Computed values

compound; space group; theory; remark; result
bismuth bromide; #12; PBE+D3(BJ); -; mean interatomic distance between bismuth and its 6 nearest neighbouring atoms 2.887 Å
BiSbBr6; #5; PBE+D3(BJ); -; "mean interatomic distance between bismuth and its 6 nearest neighbouring atoms 2.885 Å; mean interatomic distance between antimony and its 6 nearest neighbouring atoms 2.829 Å"
LiBi4Sb4InTe14; #10; PBE+D3(BJ); -; "mean interatomic distance between bismuth and its 6 nearest neighbouring atoms 3.136 Å; mean interatomic distance between antimony and its 6 nearest neighbouring atoms 3.098 Å"
monoclinic BaBiO3; C2/m; r2SCAN meta-GGA; -; mean interatomic distance between bismuth and its 6 nearest neighbouring atoms 2.216 Å
SnGeBi3SbTe8; Cm; PBE+D3(BJ); -; "mean interatomic distance between bismuth and its 6 nearest neighbouring atoms 3.144 Å; mean interatomic distance between antimony and its 6 nearest neighbouring atoms 3.111 Å"
Ge2ScBiSeTe4; #8; DFT (PBEsol); -; "mean interatomic distance between bismuth and its 6 nearest neighbouring atoms 3.036 Å; mean interatomic distance between scandium and its 6 nearest neighbouring atoms 2.897 Å"
Ge2Bi2SeTe4; Cm; DFT (PBEsol); -; mean interatomic distance between bismuth and its 6 nearest neighbouring atoms 3.064 Å
Sr2Pb2Bi3Cl3; #8; DFT (PBE); -; mean interatomic distance between bismuth and its 6 nearest neighbouring atoms 3.397 Å
Ge2BiSbTe5; #8; r2SCAN meta-GGA; doubtful: the k-mesh, or the interpolation on it, may be too coarse; mean interatomic distance between bismuth and its 6 nearest neighbouring atoms 3.169 Å